Compound	Space group	System	Method	Result
CsCu2S2	I4/mmm	(112) surface	GGA-PBE	workfunction 3.96 eV
BaNaSb	No. 129	-	r²SCAN	density 4.39 g/cm3; E$_{hull}$ (compound itself excluded from the hull) 21 meV/atom; cohesive energy 2.94 eV/atom
Al$_{2}$ZnCa	No. 63	-	r²SCAN	E$_{form}$ -0.28 eV/atom
Si: silicon with 2 Sn added and 3 Si removed, structure bd485e	-	-	PBEsol	energy referenced to the starting point 0.00 eV
CoB$_{3}$S$_{3}$	No. 36	-	GGA-PBEsol	net magnetization 0.00 Bohr magnetons per atom
AlGaPt (0001)	No. 166	-	PET-MAD (on structures that it relaxed, not DFT)	E$_{a}$(H$_{2}$(g) dissociative adsorption, MLIP//MLIP) 0.81 eV
lanthanum orthotantalate (LaTaO$_{4}$)	No. 88	-	r²SCAN	E$_{form}$ -3.51 eV/atom
orthorhombic perovskite HgKF$_{3}$	-	-	r²SCAN	net magnetization 0.00 Bohr magnetons per atom